Simulation summary

Crystal; Case; Method; Remark; Result
amorphous oxide with a metal composition of In:Ga:Zn = 5:1:6; "O atom (bonded to 1 In and 3 Zn; 3.82 Å from the defect) at an O vacancy holding one H (charge -1; as H on metal; the missing O was bonded to 2 In and 2 Zn; nearest metals Zn at 1.8 Å, In at 1.9 Å, In at 1.9 Å, Zn at 2.5 Å and Zn at 3.1 Å)"; HSE06 on r2SCAN geometries; "such values missed their lab check; a learned potential made the glass; the structure isn't a minimum in HSE06; metals trap two of the electrons, and in HSE06 such forms are almost never as stable as charge +1; the sign means little, as η is near 1"; quadrupole coupling C_Q of ¹⁷O 0.97 MHz
amorphous oxide with a metal composition of In:Ga:Zn = 10:1:1; "O atom (bonded to 2 In and 1 Zn; 3.81 Å from the defect) at an O vacancy with one H 2.5 Å away (charge -1; as H on metal; the missing O was bonded to 2 In and 1 Ga; the metals nearest to the vacant site are In at 1.4 Å, Ga at 1.6 Å, In at 2.2 Å, In at 3.2 Å and In at 3.5 Å)"; HSE06 on r2SCAN geometries; "such values missed their lab check; a learned potential made the glass; metals trap two of the electrons, and in HSE06 such forms are almost never as stable as charge +1"; quadrupole coupling C_Q of ¹⁷O 3.75 MHz
amorphous oxide with a metal composition of In:Ga:Zn = 1:3:2; "O atom (bonded to 2 Ga and 1 Zn; 3.84 Å from the defect) at an O vacancy with one H 3.8 Å away (charge -1; as H on metal; the missing O was bonded to 3 Ga; the metals nearest to the vacant site are Ga at 1.4 Å, In at 2.1 Å, Zn at 2.4 Å, Ga at 3.3 Å and Ga at 3.4 Å)"; HSE06 on r2SCAN geometries; "such values missed their lab check; a learned potential made the glass; metals trap two of the electrons, and in HSE06 such forms are almost never as stable as charge +1"; quadrupole coupling C_Q of ¹⁷O 6.20 MHz
a-Ga-Zn-O (cation ratio Ga:Zn = 2:1); O atom (bonded to 2 Ga and 1 Zn at 1.82 to 1.98 Å) (the higher in coupling of 2 such), defect-free, melt-quenched sample 8; r2SCAN with semicore states; "such values missed their lab check; a learned potential made the glass"; quadrupole coupling C_Q of ¹⁷O 6.00 MHz
amorphous oxide with a metal composition of In:Ga:Zn = 3:1:1; "O atom (bonded to 3 In and 1 Zn; 3.99 Å from the defect) at an O vacancy holding one H (charge +1; as H on metal; the missing O was bonded to 4 In; nearest metals In at 2.1 Å, In at 2.3 Å, In at 2.3 Å, In at 2.5 Å and In at 3.1 Å)"; HSE06 on r2SCAN geometries; "such values missed their lab check; a learned potential made the glass"; quadrupole coupling C_Q of ¹⁷O 2.37 MHz
amorphous InGaZnO4 of low density (4.75 g/cm³); "O atom (bonded to 2 Ga and 1 Zn; 2.79 Å from the defect) at an O vacancy holding two H (charge 0; as two H on metals; the missing O was bonded to 1 In and 3 Zn; nearest metals Zn at 1.8 Å, In at 1.9 Å, Zn at 2.0 Å, Zn at 3.2 Å and Zn at 3.2 Å)"; LAK on r2SCAN geometries; "such values missed their lab check; a learned potential made the glass; includes a lasting rearrangement of the glass"; quadrupole coupling C_Q of ¹⁷O 5.28 MHz
a-In-Ga-O (cation ratio In:Ga = 1:2); "O atom (bonded to 4 Ga; 3.25 Å from the defect) at an O vacancy holding one H (charge +1; as H on metal; the missing O was bonded to 1 In and 2 Ga; nearest metals Ga at 1.9 Å, In at 2.2 Å, Ga at 2.3 Å, Ga at 3.1 Å and Ga at 3.7 Å)"; r2SCAN; "such values missed their lab check; a learned potential made the glass"; "quadrupole coupling C_Q of ¹⁷O 2.80 MHz; field-gradient asymmetry η 0.71"
amorphous oxide with a metal composition of In:Ga:Zn = 2:3:1; O atom (bonded to 1 In, 1 Ga and 2 Zn at 1.86 to 2.29 Å), defect-free, melt-quenched sample 5; r2SCAN with semicore states; "such values missed their lab check; a learned potential made the glass"; quadrupole coupling C_Q of ¹⁷O 1.97 MHz
amorphous Ga-Zn oxide (Ga:Zn = 1:5); O atom (bonded to 1 Ga and 2 Zn at 1.82 to 1.91 Å), defect-free, quenched sample 5; r2SCAN with semicore states; "such values missed their lab check; a learned potential made the glass"; quadrupole coupling C_Q of ¹⁷O 5.06 MHz
a-Ga-Zn-O (cation ratio Ga:Zn = 5:1); O atom (bonded to 2 Ga and 1 Zn at 1.81 to 2.03 Å), defect-free, melt-quenched sample 3; r2SCAN with semicore states; "such values missed their lab check; a learned potential made the glass"; quadrupole coupling C_Q of ¹⁷O 4.42 MHz
amorphous In-Ga oxide (In:Ga = 2:1); "O atom (bonded to 1 In and 2 Ga; 2.94 Å from the defect) at interstitial H (charge -1; as H on metal; nearest metals In at 1.8 Å, In at 2.3 Å, Ga at 2.5 Å, In at 3.2 Å and Ga at 3.5 Å)"; LAK on r2SCAN geometries; "such values missed their lab check; a learned potential made the glass; usually not the lowest form at this charge"; quadrupole coupling C_Q of ¹⁷O 4.92 MHz
a-In-Zn-O (cation ratio In:Zn = 1:2); O atom (bonded to 2 In and 2 Zn at 1.92 to 2.58 Å), defect-free, melt-quenched sample 4; LAK on r2SCAN geometries; "such values missed their lab check; a learned potential made the glass"; quadrupole coupling C_Q of ¹⁷O 3.01 MHz
a-In-Ga-O (cation ratio In:Ga = 1:5); "O atom (bonded to 2 Ga; 3.16 Å from the defect) at interstitial H (charge +1; as a hydroxyl; nearest metals Ga at 2.4 Å, Ga at 2.5 Å, Ga at 2.6 Å, Ga at 2.8 Å and Ga at 3.1 Å)"; HSE06 on r2SCAN geometries; "such values missed their lab check; a learned potential made the glass; includes a lasting rearrangement of the glass; the sign means little, as η is near 1"; quadrupole coupling C_Q of ¹⁷O -5.55 MHz
amorphous oxide with a metal composition of In:Ga:Zn = 2:1:2; "O atom (bonded to 1 In and 3 Zn; 3.81 Å from the defect) at two interstitial H from a split H2 (charge 0; as one H on metal and a hydroxyl; the metals nearest to either H are In at 1.9 Å, Zn at 2.4 Å, Zn at 2.4 Å, Zn at 2.5 Å and Zn at 2.5 Å)"; HSE06 on r2SCAN geometries; "such values missed their lab check; a learned potential made the glass"; quadrupole coupling C_Q of ¹⁷O 1.19 MHz
amorphous In-Ga-Zn oxide (In:Ga:Zn = 3:2:1); O atom (bonded to 1 In and 2 Ga at 1.83 to 2.10 Å), defect-free, quenched sample 4; r2SCAN with semicore states; "such values missed their lab check; a learned potential made the glass"; quadrupole coupling C_Q of ¹⁷O 4.81 MHz
a-In-Zn-O (cation ratio In:Zn = 1:3); O atom (bonded to 2 In and 1 Zn at 1.94 to 2.14 Å), defect-free, melt-quenched sample 5; LAK on r2SCAN geometries; "such values missed their lab check; a learned potential made the glass; the sign means little, as η is near 1"; quadrupole coupling C_Q of ¹⁷O 3.51 MHz
amorphous oxide with a metal composition of In:Ga:Zn = 5:1:3; "O atom (bonded to 3 In and 1 Zn; 3.70 Å from the defect) at interstitial H (charge +1; as a hydroxyl; nearest metals In at 2.5 Å, In at 2.6 Å, Zn at 2.6 Å, In at 2.7 Å and Zn at 2.7 Å)"; HSE06 on r2SCAN geometries; "such values missed their lab check; a learned potential made the glass"; quadrupole coupling C_Q of ¹⁷O 1.99 MHz
amorphous oxide with a metal composition of In:Ga:Zn = 2:1:1; "O atom (bonded to 2 In and 2 Zn; 3.75 Å from the defect) at an O vacancy with one H 2.6 Å away (charge -1; as H on metal; the missing O was bonded to 3 In; the metals nearest to the vacant site are In at 1.7 Å, In at 1.8 Å, In at 2.3 Å, In at 3.1 Å and Ga at 3.4 Å)"; r2SCAN; "such values missed their lab check; a learned potential made the glass; it may ionize in a larger cell; metals trap two of the electrons, and in HSE06 such forms are almost never as stable as charge +1"; "quadrupole coupling C_Q of ¹⁷O 0.94 MHz; field-gradient asymmetry η 0.65"
amorphous oxide with a metal composition of In:Ga:Zn = 4:1:1; "O atom (bonded to 3 In; 2.82 Å from the defect) at interstitial H (charge -1; as a hydroxyl; nearest metals In at 2.5 Å, In at 2.5 Å, Zn at 2.5 Å, In at 2.8 Å and In at 3.0 Å)"; r2SCAN; "such values missed their lab check; a learned potential made the glass; metals trap two of the electrons, and in HSE06 such forms are almost never as stable as charge +1; includes a lasting rearrangement of the glass"; "quadrupole coupling C_Q of ¹⁷O 5.48 MHz; field-gradient asymmetry η 0.33"
amorphous In-Ga oxide (In:Ga = 1:1); "O atom (bonded to 3 In and 1 Ga; 2.78 Å from the defect) at an O vacancy holding two H (charge 0; as two H on metals; the missing O was bonded to 2 In and 1 Ga; nearest metals Ga at 1.7 Å, In at 2.2 Å, In at 2.2 Å, In at 3.6 Å and Ga at 3.7 Å)"; r2SCAN; "such values missed their lab check; a learned potential made the glass"; "quadrupole coupling C_Q of ¹⁷O -2.58 MHz; field-gradient asymmetry η 0.77"
amorphous-phase In2O3; "O atom (bonded to 4 In; 3.36 Å from the defect) at an O vacancy holding one H (charge +1; as H on metal; the missing O was bonded to 4 In; nearest metals In at 2.3 Å, In at 2.4 Å, In at 2.5 Å, In at 2.5 Å and In at 3.0 Å)"; LAK on r2SCAN geometries; "such values missed their lab check; a learned potential made the glass"; quadrupole coupling C_Q of ¹⁷O 1.71 MHz
amorphous In-Ga-Zn oxide (In:Ga:Zn = 2:1:3); "O atom (bonded to 2 In and 2 Zn; 3.35 Å from the defect) at an O vacancy holding one H (charge +1; as H on metal; the missing O was bonded to 3 In; nearest metals In at 2.1 Å, In at 2.2 Å, In at 2.6 Å, Ga at 2.7 Å and Ga at 3.2 Å)"; r2SCAN; "such values missed their lab check; a learned potential made the glass"; "quadrupole coupling C_Q of ¹⁷O -1.65 MHz; field-gradient asymmetry η 0.40"
a-In-Zn-O (cation ratio In:Zn = 5:1); "O atom (bonded to 4 In; 3.75 Å from the defect) at interstitial H (charge +1; as a hydroxyl; nearest metals In at 2.4 Å, In at 2.6 Å, Zn at 2.8 Å, In at 2.8 Å and In at 2.8 Å)"; HSE06 on r2SCAN geometries; "such values missed their lab check; a learned potential made the glass; the sign means little, as η is near 1"; quadrupole coupling C_Q of ¹⁷O 1.99 MHz
amorphous oxide with a metal composition of In:Ga:Zn = 1:4:1; "O atom (bonded to 3 Ga; 1.98 Å from the defect) at interstitial H (charge +1; as a hydroxyl; nearest metals Zn at 2.4 Å, Ga at 2.6 Å, In at 2.7 Å, Ga at 2.9 Å and Ga at 3.3 Å)"; r2SCAN; "such values missed their lab check; a learned potential made the glass"; "quadrupole coupling C_Q of ¹⁷O 4.74 MHz; field-gradient asymmetry η 0.10"
amorphous oxide with a metal composition of In:Ga:Zn = 1:2:1; O atom (bonded to 1 In, 1 Ga and 1 Zn at 1.83 to 2.13 Å), defect-free, melt-quenched sample 6; LAK on r2SCAN geometries; "such values missed their lab check; a learned potential made the glass"; quadrupole coupling C_Q of ¹⁷O 4.40 MHz
a-Ga-Zn-O (cation ratio Ga:Zn = 1:1); "O atom (bonded to 2 Ga and 2 Zn; 2.66 Å from the defect) at an O vacancy with one H 4.0 Å away (charge -1; as H on metal; the missing O was bonded to 2 Ga and 2 Zn; the metals nearest to the vacant site are Ga at 1.3 Å, Zn at 1.8 Å, Zn at 2.1 Å, Zn at 3.2 Å and Zn at 3.4 Å)"; r2SCAN; "such values missed their lab check; a learned potential made the glass; metals trap two of the electrons"; "quadrupole coupling C_Q of ¹⁷O 2.74 MHz; field-gradient asymmetry η 0.68"
amorphous In-Zn oxide (In:Zn = 1:1); "O atom (bonded to 3 In and 1 Zn; 2.83 Å from the defect) at an O vacancy (charge 0; the missing O was bonded to 2 In and 2 Zn; nearest metals In at 1.4 Å, Zn at 1.7 Å, In at 2.6 Å, Zn at 2.7 Å and Zn at 3.0 Å)"; LAK on r2SCAN geometries; "such values missed their lab check; a learned potential made the glass; it may ionize in a larger cell"; quadrupole coupling C_Q of ¹⁷O -3.30 MHz
a-Ga-Zn-O (cation ratio Ga:Zn = 1:2); "O atom (bonded to 1 Ga and 2 Zn; 3.90 Å from the defect) at interstitial H (charge -1; as a hydroxyl; nearest metals Ga at 2.3 Å, Zn at 2.4 Å, Ga at 2.6 Å, Ga at 2.7 Å and Zn at 2.8 Å)"; HSE06 on r2SCAN geometries; "such values missed their lab check; a learned potential made the glass; it may ionize in a larger cell; metals trap two of the electrons, and in HSE06 such forms are almost never as stable as charge +1; the sign means little, as η is near 1"; quadrupole coupling C_Q of ¹⁷O 4.99 MHz